DFT results

formation of neutral [Pt(OH)2(H2O)2] and H⁺ from the [Pt(OH)(H2O)3]⁺ cation in water by PBE0-D3(BJ)/SMD//B3LYP-D4 with 12 explicit outer waters (remark: the same calculation in ωB97M-V/SMD missed its lab check; the method's mean absolute error on like measurements is 2.2 log units) => pKa at 25 °C 4.3
chlorine incorporated at one Si lattice site 4.1 Å beneath the NbSi2(10-12) surface (Si-terminated) by BEEF-vdW on rescaled rev-vdW-DF2 geometries (remark: the same calculation in rev-vdW-DF2 missed its lab check on pure metals) => substitution energy (Cl taken from gaseous HCl minus ½ H2, Si returned to solid Si) 3.10 eV
Σ9 (114)[1-10] symmetric tilt grain boundary in bcc Mo, pulled along its normal at 0 K with the lateral lattice held, 36-site bicrystal 4.5 Å across at its narrowest with boundaries 14 Å apart, 520 eV cutoff, strain counted from the clean bicrystal's length, tension positive by DFT-r2SCAN (remark: not fully relaxed) => normal stress (at 12.75% strain) 18.9 GPa, normal stress (at 13.5% strain) 17.3 GPa, normal stress (at 15% strain) 14.6 GPa
pristine W(110), HfCl4 adsorbed on a full inhibitor layer of thiophene (bound by thiophene → C4H4S*; 2.7 per nm²), 1.48 nm² cell by optB88-vdW//r2SCAN+rVV10 (remark: not checked against measurements) => molecular adsorption energy (negative if bound) -0.85 eV
the gas-phase ion-pair formation e⁻ + ScCl3 → ScCl2⁺ + Cl⁻ + e⁻ by PBE0-D3(BJ)//ωB97X-D3(BJ) (remark: not checked against measurements) => thermochemical threshold energy at 0 K 8.69 eV
Si2N2O (amorphous), reaction Si-O + HBr → Si-Br + H-O of one molecule with one Si-O bond, at one 1.64 Å bond picked as typical, with the attacked Si bonded to 1 O and 3 N, and the leaving O to 2 Si at an angle of 126° to the bond by PBE0-D3(BJ) on r2SCAN+rVV10 geometries (remark: a learned potential made the glass; the highest of 2 saddles) => theoretical gap of the cell at Γ (at the transition state) 5.48 eV
the reaction SiBr3N(CH3)2* → SiBr2N(CH3)2* + Br* on Si-terminated C49-TiSi2(021) (axes a < c < b) by r2SCAN+rVV10//rev-vdW-DF2 (remark: not checked against measurements) => reaction energy (each species adsorbed separately) -1.28 eV
(0001) face of ruthenium with 25% of its hcp hollows filled by oxygen in a 2×2 superstructure, C atom (bonded to N and 3 C) of intact adsorbed tBuNH2, coverage 0.99 per nm² by r2SCAN on r2SCAN+rVV10 geometries => Bader charge of C (ground state) 0.36 e
InGaZnO4 (amorphous, quench rate = 270 K/ps), O atom (bonded to 2 Ga and 1 Zn; 2.88 Å from the defect) at interstitial H (charge -1; as a hydroxyl; nearest metals Ga at 2.6 Å, Zn at 2.6 Å, Ga at 2.7 Å, Zn at 2.7 Å and In at 3.0 Å) by DFT-r2SCAN (remark: not checked against measurements; a learned potential made the glass; it may ionize in a larger cell; metals trap two of the electrons, and in HSE06 such forms are almost never as stable as charge +1; includes a lasting rearrangement of the glass; without the cell's charged background, about 0.2 eV higher per unit of positive charge; with the core hole its sign may differ) => initial-state O 1s binding-energy shift (relative to its element's mean in the defect-free film) 0.18 eV, initial-state O 1s binding-energy shift (relative to the same atom without the defect) -0.27 eV
the transition state of the gas-phase reaction HfCpCl3 + SiH(NH2)3 → HfHCl3 + Si(NH2)3(cyclo[CHCHCHCHCH]), singlet path; second reactant: a molecular model of a hydride on nitride; surface modeled: silicon nitride by ωB97X-D3(BJ) (remark: another of the model's groups binds in the highest saddle, which may lie too low) => Hf-C distance (breaking bond) 2.55 Å, Hf-C Mayer bond order (breaking bond) 0.50, Si-H distance (breaking bond) 1.62 Å, Si-H Mayer bond order (breaking bond) 0.55, Hf-H distance (forming bond) 2.05 Å, Hf-H Mayer bond order (forming bond) 0.40
amorphous SiO2 with 4.1 OH per square nanometre, following O-H* + MoOCl4 → O-MoOCl3* + HCl, reaction MoOCl3* + H2 → MoHOCl2* + HCl, 1.45 nm² cell by r2SCAN+rVV10 (remark: not checked against measurements; one patch of a glass that a learned potential made; the slab has a lower form) => activation barrier (from the adsorbed state) 1.24 eV, transition-state energy (relative to the separated reactants) 1.21 eV, reaction energy (from the separated reactants to the adsorbed products) 0.65 eV, reaction energy (from the separated reactants to the separated products) 1.04 eV, desorption energy of the gaseous product 0.39 eV
amorphous In-Zn oxide (In:Zn = 1:2), O atom (bonded to 2 In and 1 Zn; 2.93 Å from the defect) at an O vacancy (charge +2; the missing O was bonded to 3 In and 1 Zn; nearest metals In at 2.3 Å, Zn at 2.5 Å, In at 2.7 Å, In at 3.2 Å and In at 3.3 Å) by HSE06 on r2SCAN geometries (remark: such values missed their lab check; a learned potential made the glass) => quadrupole coupling C_Q of ¹⁷O -3.62 MHz